DFT results

Rh3TlPbS2 [R-3m] by r2SCAN+rVV10 => volume 18.5 Å³/atom
Ga17Ru7Zr6 [No. 225] by r²SCAN => density 8.56 g/cm³, cohesive energy 4.80 eV/atom, states at Fermi level 0.306 per eV per atom